GeO₂(110) (rutile, initially clean) + 2.8 HCl(ads) per nm², reaction HCl(g) → HCl(surface, split or whole), A = 1.07 nm² per surface cell; RPBE//r²SCAN+rVV10 (remark: not checked against measurements; sensitive to the slab's thickness); mean reaction energy (from zero up to this coverage): -0.89 eV; mean reaction energy (from 1.9 per nm² up to this coverage): -0.84 eV
Ta₂C [No. 164], cadmium substitutional on carbon (Cd_C); RPBE on r²SCAN geometries (remark: not checked against measurements); solution energy (against bulk Cd and diamond): 9.48 eV
IrSi [Pnma], Sb on Ir's site; r2SCAN meta-GGA; Bader charge of Sb: 0.48 e; magnetic moment of Sb: 0 μB; relaxation volume: 12.3 Å³; shortest Sb-Si distance: 2.65 Å; shortest Sb-Ir distance: 2.67 Å
aqueous cleavage of the Ge-Ge bond of GeH2-Ge on an edge of a ten-atom cage cut from germanium and capped with H, as on a (100) face (a cluster model of germanium) by HF, 3 extra explicit H2O, [etchant] = 1 M, direct route, no adduct; PBE0-D3(BJ)/SMD//B3LYP-D4 (remark: this method missed its lab check; the change with temperature is unreliable; ωB97M-V's barriers for Ge and SiGe are far above those from measured etch rates); log10 of the Eyring rate per bond in s⁻¹ (80 °C, 1 mol/L of etchant): -13.3
O solute at the Σ9 (114)[11̄0] STGB in fcc Rh, with 0.82 solute atoms per square nanometre; DFT (PBEsol) (remark: the same calculation in r2SCAN missed its lab check); segregation energy from its most stable site in bulk Rh (negative if bound) (most stable site): -1.30 eV
NbAs [No. 109], self-supporting film (orientation (001), thickness 2.95 nm), 20 at. layers, dissimilar faces, top Nb-term. with ordered O(ads), 8.3 at./nm², T = 300 K, I ∥ lower-conductance in-plane <100>, atomic-sphere-projected; r2SCAN meta-GGA; share of the ballistic conductance carried by surface states (over 75% of their weight within 5 Å of the surface): 61 %
In-Ga-Zn oxide (amorphous, 1:4:1 metal atomic ratio), O atom (bonded to 2 Ga and 1 Zn; 2.73 Å from the defect) at an O vacancy holding two H (charge 0; as two H on metals; the missing O was bonded to 3 Ga; nearest metals Ga at 2.1 Å, Ga at 2.3 Å, Ga at 2.9 Å, Zn at 3.0 Å and Ga at 3.2 Å); r2SCAN meta-GGA (remark: such values missed their lab check; a learned potential made the glass; includes a lasting rearrangement of the glass); quadrupole coupling C_Q of ¹⁷O: 4.05 MHz; field-gradient asymmetry η: 0.58
β-Ga₂O₃ [No. 12], calcium-vacancy pair (Ca_Ga–V_O), charge +3, spin 1, on the Ga site with 4 O at a mean 1.84 Å and the O site with 3 Ga at a mean 1.91 Å, about C1 symmetry; HSE06 hybrid DFT; net spin on all the Ca atoms: -0.01 electrons; net spin on all the Ga atoms: -0.04 electrons; net spin on all the O atoms: 2.05 electrons
a-GaZnO (Ga:Zn = 1:2), O atom (bonded to 2 Ga and 2 Zn at 1.91 to 2.24 Å), defect-free, melt-quenched sample 7; r2SCAN meta-GGA (remark: such values missed their lab check; a learned potential made the glass; the sign means little, as η is near 1); quadrupole coupling C_Q of ¹⁷O: -3.73 MHz; field-gradient asymmetry η: 0.91
fluorinated m-ZrO₂(1̄11) with 18.0 F/nm², reaction Zr* + 4 F* + H2(g) → Zr vacancy + ZrHF3(g) + HF(g) at a top Zr atom (originally bonded to 6 F; already out on the surface, 6.4 Å from its lattice site), reconstructed surface, 1.33 nm² cell; rev-vdW-DF2//r²SCAN+rVV10 (remark: r2SCAN+rVV10 missed its lab check on which materials etch; the surface has many rebuilt forms, and lower ones may exist; the surface is metastable, as it has a lower form); overall reaction energy per atom removed: 4.21 eV
adsorbate-free Ta(110), C atom (in CH3; bonded to 3 H, and to 3 Ta of the surface) of reacted Pt(MeCp)Me3 (split into C8H13Pt (on Ta) and CH3 (on Ta)), coverage = 0.81/nm2; RPBE ΔSCF on r²SCAN+rVV10 geometries (remark: not checked against measurements; other products may be lower); core-level C 1s binding-energy shift (relative to C bonded to 3 H and Pt in gaseous Pt(MeCp)Me3, after adding the adsorbate-free surface's work function): -0.56 eV
cubic In₂O₃, nitrogen-zinc pair (N_O–Zn_In), charge +1, spin 1/2, on the In site with 6 O at a mean 2.19 Å, about C1 symmetry, nucleus: In with 5 O at 2.16 to 2.20 Å and 1 N at 2.27 Å, 2.27 Å from the atom with the most spin; r²SCAN on HSE06 geometries (remark: the isotropic part lacks core polarization); isotropic ¹¹⁵In hyperfine coupling a: -129 MHz; axial ¹¹⁵In hyperfine coupling b (A∥ = a + 2b): 3.42 MHz
Ge4Se3S [P-1], K on Ge's site, an ordered alloy, on the 2i site with 1 S + 2 Se neighbours at a mean 2.53 Å, with the pure elements as reservoirs; r²SCAN+rVV10 with HSE06 band edges (remark: not checked against measurements); formation energy with Fermi level in mid gap: -2.02 eV; most stable charge with Fermi level in mid gap: -1 e
oxygen interstitial near the heterointerface of an amorphous Al₂O₃ film on amorphous In₃GaZn₂O₈, 1.3 Å from interface 1 in a-Al₂O₃, bonded to 2 O for q = +2 and to 3 Al for q = -2, E_F at the VBM of a-In₃GaZn₂O₈, relative to O₂ molecules; HSE06 hybrid DFT (remark: one site in one model; the defect moves or rebonds away from this site; its depth differs with its charge; not checked against measurements); formation energy (charge -1): 3.70 eV; formation energy (charge -2): 5.06 eV
(0001)-oriented ruthenium with 1.3 × 10¹⁴ oxygen atoms/cm² added to its bare surface, recoil ejection of RuO from the surface, RuO kicked as a unit along the outward surface normal, shared ligands included, 9 Ru-Ru and 2 O-Ru surface bonds, Ru 1.09 Å below the topmost atom, 0.76 nm² supercell, T = 0 K, one 10.3 eV recoil trajectory, fragment taken as the kicked atoms with whatever ligands clung to them, less any lost; r²SCAN molecular dynamics; kinetic energy of the departing fragment along the normal (at 14.13 fs): 8.50 eV; kinetic energy of the departing fragment along the normal (at 28.37 fs): 6.29 eV; kinetic energy of the departing fragment along the normal (at 44.06 fs): 4.48 eV; kinetic energy of the departing fragment along the normal (at 64.56 fs): 2.59 eV; kinetic energy of the departing fragment along the normal (at 88.56 fs): 2.99 eV; kinetic energy of the departing fragment along the normal (at 115.56 fs): 1.18 eV
gaseous GeCl(NH2)3, name: triaminochlorogermane; binary-encounter-Bethe (BEB) theory on Hartree-Fock orbitals with an ωB97M-V threshold (remark: this method missed its lab check); peak total electron-impact ionization cross section: 13.3 Å²